Computed values

According to r2SCAN, Au2ScAl (Fm-3m) (remark: not checked against measurements; the lattice has imaginary phonons at 295 K in one or more functionals) has a closed hole pockets, proportion of FS area of 61 % and a closed electron pocket share of the Fermi surface area of 39 %.
At the r2SCAN level, hexagonal SrAu5 (P6/mmm) (remark: not checked against measurements) shows an open Fermi surface sheets as a percentage of total Fermi surface area of 61 %, a closed hole pockets, proportion of FS area of 9 % and a closed electron pocket share of the Fermi surface area of 30 %.
At the r2SCAN level, epsilon-Au3In (cell chosen so that a < b) (remark: not checked against measurements) shows an open Fermi surface sheets as a percentage of total Fermi surface area of 99 %.
At the r2SCAN level, orthorhombic YPd (Cmcm) (remark: not checked against measurements) shows an open Fermi surface sheets as a percentage of total Fermi surface area of 99 % and a closed electron pocket share of the Fermi surface area of 2 %.
At the r2SCAN level, beta-zirconium monosilicide (Cmcm) (remark: not checked against measurements) shows a closed electron pocket share of the Fermi surface area of 62 % and an open Fermi surface sheets as a percentage of total Fermi surface area of 38 %.
At the r2SCAN level, tetragonal ditantalum silicide (Ta2Si) (I4/mcm) (remark: not checked against measurements) shows a closed electron pocket share of the Fermi surface area of 59 %, an open Fermi surface sheets as a percentage of total Fermi surface area of 33 % and a closed hole pockets, proportion of FS area of 7 %.
According to r2SCAN, tetragonal ScCu2 (I4/mmm) (remark: not checked against measurements) has an open Fermi surface sheets as a percentage of total Fermi surface area of 100 %.
At the r2SCAN level, LaRh3Si2 (P6/mmm) (remark: not checked against measurements; the lattice has imaginary phonons at 295 K in one or more functionals) shows an open Fermi surface sheets as a percentage of total Fermi surface area of 76 %, a closed electron pocket share of the Fermi surface area of 17 % and a closed hole pockets, proportion of FS area of 7 %.
According to r2SCAN, hexagonal dipalladium silicide (remark: not checked against measurements) has a closed electron pocket share of the Fermi surface area of 39 %, an open Fermi surface sheets as a percentage of total Fermi surface area of 47 % and a closed hole pockets, proportion of FS area of 15 %.
According to r2SCAN, hexagonal ScOs2 (P63/mmc) (remark: not checked against measurements) has an open Fermi surface sheets as a percentage of total Fermi surface area of 99 %.
At the r2SCAN level, D022 titanium trialuminide (D0_22 structure) (remark: not checked against measurements) shows an open Fermi surface sheets as a percentage of total Fermi surface area of 71 % and a closed hole pockets, proportion of FS area of 29 %.
At the r2SCAN level, tetragonal LuNi2Si2 (I4/mmm) (remark: not checked against measurements) shows an open Fermi surface sheets as a percentage of total Fermi surface area of 80 % and a closed hole pockets, proportion of FS area of 20 %.
At the r2SCAN level, orthorhombic nickel monosilicide (NiSi) (Pmmn) (cell chosen so that a < b) (remark: not checked against measurements) shows a closed hole pockets, proportion of FS area of 41 % and a closed electron pocket share of the Fermi surface area of 59 %.
At the r2SCAN level, Pd5AgP (P4/mmm) (remark: not checked against measurements) shows a closed electron pocket share of the Fermi surface area of 56 % and a closed hole pockets, proportion of FS area of 44 %.
At the r2SCAN level, FeB-type TiSi (Pnma) (remark: not checked against measurements) shows a closed electron pocket share of the Fermi surface area of 57 % and a closed hole pockets, proportion of FS area of 43 %.
According to r2SCAN, B2 AuCd (remark: not checked against measurements; the lattice has imaginary phonons at 295 K in one or more functionals) has an open Fermi surface sheets as a percentage of total Fermi surface area of 88 % and a closed hole pockets, proportion of FS area of 12 %.
According to r2SCAN, Mg2Cu3Si (P63/mmc) (remark: not checked against measurements) has an open Fermi surface sheets as a percentage of total Fermi surface area of 71 %, a closed electron pocket share of the Fermi surface area of 21 % and a closed hole pockets, proportion of FS area of 9 %.
According to r2SCAN, tetragonal Ru2Al3 (I4/mmm) (remark: not checked against measurements) has an open Fermi surface sheets as a percentage of total Fermi surface area of 100 %.
At the r2SCAN level, α-Al3Y (remark: not checked against measurements) shows an open Fermi surface sheets as a percentage of total Fermi surface area of 90 % and a closed hole pockets, proportion of FS area of 10 %.
At the r2SCAN level, AuCu3-type ScPd3 (remark: not checked against measurements) shows an open Fermi surface sheets as a percentage of total Fermi surface area of 78 % and a closed hole pockets, proportion of FS area of 21 %.
According to r2SCAN, D023 Al3Zr (I4/mmm) (D023 structure) (remark: not checked against measurements) has an open Fermi surface sheets as a percentage of total Fermi surface area of 99 %.
According to r2SCAN, CaCu5-type SrCu5 (remark: not checked against measurements) has an open Fermi surface sheets as a percentage of total Fermi surface area of 77 %, a closed hole pockets, proportion of FS area of 6 % and a closed electron pocket share of the Fermi surface area of 17 %.
At the r2SCAN level, tetragonal yttrium dicarbide (remark: not checked against measurements) shows an open Fermi surface sheets as a percentage of total Fermi surface area of 76 % and a closed electron pocket share of the Fermi surface area of 24 %.